r2SCAN meta-GGA run on CsClF2 (Pnnm), neutral Cl vacancy, 32-atom cell finished: net spin moment of the cell = 1 μB, largest spin moment on one atom = 0.322 μB
r2SCAN+rVV10 run on ordered Mg0.25Cd0.25Zn0.5Te (I-4, No. 82), vanadium replacing zinc (site 1 of 2), 1 out of 8 finished: net spin moment of the cell = 3 μB, largest spin moment on one atom = 2.682 μB
GAM run on GeS2 (Fdd2), Mn substituting for Ge (site 1 of 2), 1 in 12 finished: net spin moment of the cell = 3 μB, largest spin moment on one atom = 3.197 μB
DFT (PBEsol) run on Ca2AuO2Br (R-3m, No. 166), neutral interstitial hydrogen, calculated in a cell of 24 atoms (remark: doubtful) finished: net spin moment of the cell = 0.333 μB, largest spin moment on one atom = 0.052 μB
r2SCAN meta-GGA run on CaSnO3 (P2_1/c, No. 14), neutral missing calcium atom, calculated in a cell of 40 atoms finished: net spin moment of the cell = 2 μB, largest spin moment on one atom = 0.442 μB
r2SCAN meta-GGA run on RhF3 (Fd-3m), O substituting for F, 4.17% O finished: net spin moment of the cell = 1 μB, largest spin moment on one atom = 0.440 μB
r2SCAN meta-GGA run on double perovskite Ba2UZnO6, neutral uranium-on-zinc antisite defect, calculated in a cell of 40 atoms (remark: doubtful: the cell isn't fully relaxed) finished: net spin moment of the cell = 4 μB, largest spin moment on one atom = 0.858 μB
DFT (PBEsol) run on MgScCrS4 (Imma, No. 74), neutral chromium-on-magnesium antisite defect, calculated in a cell of 28 atoms finished: net spin moment of the cell = 16 μB, largest spin moment on one atom = 3.183 μB
r2SCAN meta-GGA run on Li3NbO4 (I-43m), Ni substituting for Li, 1 in 12 finished: net spin moment of the cell = 1 μB, largest spin moment on one atom = 0.985 μB
r2SCAN+rVV10 run on Fe2TiO5 (C2/c, No. 15), nickel replacing iron, 1 out of 8 finished: net spin moment of the cell = 2 μB, largest spin moment on one atom = 3.865 μB
DFT (PBEsol) run on In2GaAl3N6 (R3, No. 146), carbon replacing nitrogen (site 2 of 4), 1 out of 24 finished: net spin moment of the cell = 1 μB, largest spin moment on one atom = 0.273 μB
r2SCAN meta-GGA run on chalcopyrite-type ZnSnSb2, iron replacing tin, 1 out of 8 finished: net spin moment of the cell = 4.001 μB, largest spin moment on one atom = 3.450 μB